Calculated properties

HSE03 run on Cr4S3OBr4, two-dimensional crystal, +0.5% biaxial strain in its plane finished: net spin moment = 1.00 μB/atom
PBE run on Cu2AgCo2 (space group R-3m, #166) finished: mean density of states in a window of roughly ±0.2 eV centred on EF = 0.567 states/eV per atom, degree of spin polarisation around EF = -46.42 %, maximum atom-resolved spin moment = 1.693 Bohr magnetons